DFT results

When triclinic BiAlMnSc2 (P1) is calculated with r2SCAN+rVV10, the calculated band gap is 0.00 eV.
When trigonal MgBaO2 (P3_121) is calculated with HSE06 hybrid DFT, the calculated band gap is 4.71 eV.
We ran r2SCAN meta-GGA on cubic ZnIrLiH6 (F-43m) and found that its calculated band gap is 3.52 eV.
When monoclinic In2Mg3Te6 (C2) is calculated with HSE06 hybrid DFT, the calculated band gap is 1.88 eV.
We ran r2SCAN meta-GGA on hexagonal MoBa3Se5 (P-62m) and found that its calculated band gap is 0.00 eV.
We ran r2SCAN+rVV10 on trigonal CoGeMo2Se6 (P-3m1) and found that its calculated band gap is 0.00 eV.
When tetragonal CrHf4C5 (I4/m) is calculated with r2SCAN meta-GGA, the calculated band gap is 0.00 eV.
Measurements on Ga2O3 (β, monoclinic) find a band gap of 4.8 eV (approximate). When orthorhombic Ga2O3 (Immm) is calculated with r2SCAN meta-GGA, the calculated band gap is 3.15 eV.
When rhombohedral Sb2As2Te3 (R-3m) is calculated with r2SCAN+D4, the calculated band gap is 0.00 eV.
We ran HSE06 hybrid DFT on KAl23O34 (Amm2) and found that its calculated band gap is 3.19 eV.
When orthorhombic In2Mg5Ba4P8 (Fddd) is calculated with HSEsol, the calculated band gap is 1.19 eV.
We ran r2SCAN+rVV10 on trigonal AlNiSb (P-3m1) and found that its calculated band gap is 0.00 eV.
We ran r2SCAN meta-GGA on orthorhombic Mg5B4 (Immm) and found that its calculated band gap is 0.00 eV.
When Tm2S3 (cubic) is measured, the band gap is 2.43 eV. We ran GW (G₀W₀@r2SCAN) on monoclinic Tm2S3 (C2/m) (remark: 4f levels left out) and found that its calculated band gap is 3.26 eV.
We ran HSE06 hybrid DFT on monoclinic V2CrFeLiCsO9 (P2_1/m) and found that its calculated band gap is 3.30 eV.
We ran r2SCAN+U on Cs3MnCl5 (I4/mcm) and found that its calculated band gap is 4.84 eV.